Compound  Space group  System  Method  Remark  E_vac − E_CBM [eV]
Ga₂In₂S₃Se₃  C2, #5  (100) face, 19.0-Å-thick slab  PBEsol  -  5.44
ordered Hf₀.₆Zr₀.₄Se₂  -  tin substitutional on zirconium in a sheet, 1 out of 4  r²SCAN+D3(BJ)-ATM  -  5.50
GaBP2  P3m1  (11-20) surface, 3.5 Å film  LDA  -  4.36
LaSO  Cmce  (110) surface, 10.7 Å film  PBEsol  -  1.83
SnCa₃Se₄  P4/mmm, #123  (110) face, 5.9-Å-thick slab  SCAN+rVV10  -  2.51
orthorhombic FeLuO₃  Pnma, #62  (100) face, 5.5-Å-thick slab  r²SCAN+rVV10  -  4.14
MnMg₃O₄  I4/mmm, #139  (100) face, 8.5-Å-thick slab  r²SCAN  not the ground state  1.76
CoIn2  I4/mcm  (101) surface, 4.2 Å film  LDA  -  4.22